{"formula": "V2SiC", "sg": "P63/mmc", "xc": "DFT-r2SCAN", "minimum V–C interatomic distance [angstrom]": 2.03, "minimum V–Si interatomic distance [angstrom]": 2.52}
{"formula": "Sn4Ga2Ba3", "sg": "C2/m", "xc": "DFT-r2SCAN", "minimum Ga–Sn interatomic distance [angstrom]": 2.74, "minimum Ba–Ga interatomic distance [angstrom]": 3.36}
{"formula": "MnBi3Na4S8", "sg": "R-3m", "xc": "DFT-r2SCAN", "minimum Mn–S interatomic distance [angstrom]": 2.58, "minimum Bi–S interatomic distance [angstrom]": 2.81, "minimum Na–S interatomic distance [angstrom]": 2.85}
{"formula": "Pt2Sr3Ba", "sg": "C2/m", "xc": "r2SCAN+rVV10", "minimum Sr–Pt interatomic distance [angstrom]": 2.97, "minimum Ba–Pt interatomic distance [angstrom]": 3.05}
{"formula": "Ag2TmDyTe4", "sg": "Cmm2", "xc": "r2SCAN+rVV10", "minimum Ag–Te interatomic distance [angstrom]": 2.87, "minimum Tm–Te interatomic distance [angstrom]": 2.98, "minimum Dy–Te interatomic distance [angstrom]": 3.02}
{"formula": "Ac2NHTe", "sg": "I-4m2", "xc": "DFT-r2SCAN", "minimum Ac–H interatomic distance [angstrom]": 2.50, "minimum Ac–N interatomic distance [angstrom]": 2.50, "minimum Ac–Te interatomic distance [angstrom]": 3.65}
{"formula": "Mo5Nb4Zr", "sg": "P4/mmm", "xc": "DFT-r2SCAN", "minimum Nb–Mo interatomic distance [angstrom]": 2.77, "minimum Zr–Mo interatomic distance [angstrom]": 2.88}
{"formula": "Bi2YNa3S6", "sg": "C2/m", "xc": "DFT-r2SCAN", "minimum Y–S interatomic distance [angstrom]": 2.76, "minimum Bi–S interatomic distance [angstrom]": 2.82, "minimum Na–S interatomic distance [angstrom]": 2.91}
{"formula": "BiAg3F8", "sg": "P2", "xc": "DFT-r2SCAN", "minimum Ag–F interatomic distance [angstrom]": 2.11, "minimum Bi–F interatomic distance [angstrom]": 2.16}
{"formula": "ZnPdNiHf", "sg": "I-4m2", "xc": "DFT-r2SCAN", "minimum Hf–Ni interatomic distance [angstrom]": 2.72, "minimum Hf–Pd interatomic distance [angstrom]": 2.72, "minimum Ni–Zn interatomic distance [angstrom]": 2.72}
{"formula": "VHgSbCl6", "sg": "P312", "xc": "r2SCAN+U+rVV10", "minimum V–Cl interatomic distance [angstrom]": 2.40, "minimum Sb–Cl interatomic distance [angstrom]": 2.65, "minimum Hg–Cl interatomic distance [angstrom]": 3.57}
{"formula": "Nb2YbRa3O9", "sg": "P-3m1", "xc": "DFT-r2SCAN", "minimum Nb–O interatomic distance [angstrom]": 1.95, "minimum Yb–O interatomic distance [angstrom]": 2.28, "minimum Ra–O interatomic distance [angstrom]": 2.96}
{"formula": "Na2ZrPoO6", "sg": "R-3", "xc": "DFT-r2SCAN", "minimum Po–O interatomic distance [angstrom]": 2.03, "minimum Zr–O interatomic distance [angstrom]": 2.08, "minimum Na–O interatomic distance [angstrom]": 2.34}
{"formula": "Ru5Mg2SiB2", "sg": "P4/mbm", "xc": "DFT-r2SCAN", "minimum Ru–B interatomic distance [angstrom]": 2.18, "minimum Ru–Si interatomic distance [angstrom]": 2.49, "minimum Mg–B interatomic distance [angstrom]": 2.59}
{"formula": "MnTl3Rb3Cl8", "sg": "R-3m", "xc": "r2SCAN+U+rVV10", "minimum Mn–Cl interatomic distance [angstrom]": 2.59, "minimum Tl–Cl interatomic distance [angstrom]": 3.16, "minimum Rb–Cl interatomic distance [angstrom]": 3.19}
{"formula": "YLa2SbO7", "sg": "Imma", "xc": "DFT-r2SCAN", "minimum Sb–O interatomic distance [angstrom]": 1.98, "minimum Y–O interatomic distance [angstrom]": 2.24, "minimum La–O interatomic distance [angstrom]": 2.32}
{"formula": "Fr4HgP2", "sg": "R-3m", "xc": "r2SCAN+rVV10", "minimum Hg–P interatomic distance [angstrom]": 2.39, "minimum Fr–P interatomic distance [angstrom]": 3.53}
{"formula": "Pd2AuBi2", "sg": "P4/mbm", "xc": "DFT-r2SCAN", "minimum Pd–Bi interatomic distance [angstrom]": 2.83, "minimum Pd–Au interatomic distance [angstrom]": 2.86}
{"formula": "AgCoLa5", "sg": "C2/c", "xc": "DFT-r2SCAN", "minimum La–Co interatomic distance [angstrom]": 2.44, "minimum La–Ag interatomic distance [angstrom]": 3.07}
{"formula": "Pb3Cr2(PO4)4", "sg": "P21/c", "xc": "r2SCAN+U", "minimum P–O interatomic distance [angstrom]": 1.52, "minimum Cr–O interatomic distance [angstrom]": 1.96, "minimum Pb–O interatomic distance [angstrom]": 2.41}
{"formula": "Co4YB4", "sg": "P42/n", "xc": "DFT-r2SCAN", "closest B–B contact distance [angstrom]": 1.77, "minimum Co–B interatomic distance [angstrom]": 1.97, "minimum Y–B interatomic distance [angstrom]": 2.74}
{"formula": "Sn5Ag3Ca2", "sg": "Cmc21", "xc": "DFT-r2SCAN", "minimum Ag–Sn interatomic distance [angstrom]": 2.77, "minimum Ca–Ag interatomic distance [angstrom]": 3.15, "minimum Ca–Sn interatomic distance [angstrom]": 3.28}
{"formula": "Sn2In6Au", "sg": "P-62m", "xc": "DFT-r2SCAN", "minimum Au–In interatomic distance [angstrom]": 2.91, "minimum In–Sn interatomic distance [angstrom]": 3.02}
{"formula": "Fe7Mn", "sg": "I4/mmm", "xc": "DFT-r2SCAN", "closest Fe–Fe contact distance [angstrom]": 2.47, "minimum Mn–Fe interatomic distance [angstrom]": 2.54}